Simulation summary

We ran PBEsol on HfO<sub>8</sub>Ti<sub>2</sub>Zr (P-4m2, no. 115) (remark: doubtful: it includes the strain energy of another functional's geometry) and found that its mixing energy relative to HfZr<sub>3</sub>O<sub>8</sub> and HfTi<sub>3</sub>O<sub>8</sub> in the P-4m2 structure is 28.10 meV/atom.
We ran LDA+U on HfO<sub>8</sub>TiZr<sub>2</sub> (Pmm2, no. 25) (remark: doubtful: the cell and its end members may not have kept one structure) and found that its mixing energy relative to HfZr<sub>3</sub>O<sub>8</sub> and HfTi<sub>3</sub>O<sub>8</sub> in the P-4m2 structure is 17.64 meV/atom.